First-principles data

At the ωB97M-V/SMD//B3LYP-D4 level, the intermediate in the aqueous cleavage of the Si-C bond of SiF3-CH2SiH3 (a cluster model of SiC or SiCO) by HF with H3O⁺ (3 further explicit waters, etchant at 1 mol/L, its parts already together, associative path; at this point: adduct) shows a Wiberg bond order (WBO) of the silicon–carbon bond to the leaving group of 0.79, an IAO net charge q(Si) of the central atom of 1.94 e and an IAO charge on the leaving C of -1.13 e.
According to ωB97M-V/SMD//B3LYP-D4, the intermediate in the aqueous cleavage of the Si-C bond of Si(OH)F2-CH3 (a cluster model of a low-k organosilicate) by two HF (3 further explicit waters, etchant at 1 mol/L, its parts already together, associative path; at this point: adduct) has a Wiberg bond order (WBO) of the silicon–carbon bond to the leaving group of 0.74, an IAO net charge q(Si) of the central atom of 1.89 e and an IAO charge on the leaving C of -0.92 e.
According to ωB97M-V/SMD//B3LYP-D4, the second intermediate in the aqueous cleavage of the Si-C bond of SiF3-CF3 (a cluster model of a low-k film, as made or after a plasma) by F⁻ (3 further explicit waters, etchant at 1 mol/L, associative path; at this point: adduct) has a Wiberg bond order (WBO) of the silicon–carbon bond to the leaving group of 0.60, an IAO net charge q(Si) of the central atom of 1.86 e, an IAO charge on the leaving C of 0.54 e and a Wiberg bond index of the newly formed Si–O bond of 0.37.